* methylated amorphous SiO2 (a model of SiOCH), with 2.8 Si-CH3 and 1.4 OH per nm², carrying the product of C-H* + RuO4 → C-(RuO4·H)*, reaction RuO2(OH)(μ-O)* + H2 → (RuO2(OH)(μ-O)·H2)* (with its H-H bond parted), 1.45 nm² surface unit cell: rev-vdW-DF2//r2SCAN+rVV10 (remark: not checked against measurements; a higher saddle may lie on the way; a spin crossing wasn't calculated; one patch of a glass that a learned potential made; the path was followed in a higher electronic state; the slab may have a lower form) reaction barrier from the adsorbed state 1.31 eV, ΔE‡ relative to the separated reactants 1.25 eV
* Cl-terminated Si(100)-(2×1), one Cl per dimer atom, etch step (*Si)2SiCl2 + HCl(g) → (*Si)SiCl3 + *SiH (HCl breaking the Si-Si back bond; once the site has reacted with 1 Cl2), surface unit cell of 1.18 nm²: HSE06-D3(BJ)//r2SCAN+rVV10 (remark: r2SCAN+rVV10 missed its lab check on barriers; includes the strain of a crowded layer) energy barrier from the adsorbed state 1.63 eV, saddle-point energy relative to the separated reactants 1.45 eV, energy barrier for the back reaction 2.54 eV, overall activation barrier (maximum energy increase from any state to a subsequent one) 1.63 eV
* 2×1-reconstructed clean Si(001), reaction Si3H8(g) → SiH(SiH3)2* + H* (dissociative adsorption) at neighbouring atoms of two dimers in one row (bare Ge and bare Ge), surface cell area 2.36 nm²: HSE06-D3(BJ)//r2SCAN+rVV10 (remark: r2SCAN+rVV10 missed its lab check on barriers; a state with two lone dangling bonds may have a lower, spin-polarized form) energy barrier measured from the adsorbed state 0.61 eV, ΔE_TS with reactants at infinite separation as reference -0.36 eV, activation energy for the back reaction 1.76 eV, effective energy barrier (largest climb from any state to any later state on the path) 0.61 eV